Calculated properties

full-Heusler TiRu2Sn by DFT (PBEsol) => N(E) within ~0.2 eV of EF 0.131 states/eV per atom, VRH shear modulus G 116.8 GPa, Hill Young's modulus EH 299.5 GPa, elastic stiffness coefficient c11 384.9 GPa, elastic stiffness coefficient c12 151.1 GPa, elastic stiffness coefficient c44 116.7 GPa
CMo2 (space group P-3m1) by mBEEF => N(E) within ~0.2 eV of EF 0.458 states/eV per atom, Fermi-surface average of vF 6.546 10⁵ m/s